{"formula": "amorphous TiSi2O6 network", "case": "one N2 molecule, at one cell's bottleneck, in a ring of 2 Ti, 4 Si and 6 O atoms, centred 2.24 Å from the nearest atom of the undisturbed glass, closest contact N to O 2.55 Å, at the transition state", "xc": "r2SCAN+rVV10", "remark": "a learned potential made the glass; bonds of the glass change", "Bader charge of the molecule [e]": -0.04, "bond length in the molecule [Å]": 1.114, "largest displacement of an atom of the glass [Å]": 0.73, "strain energy of the glass [eV]": 0.37}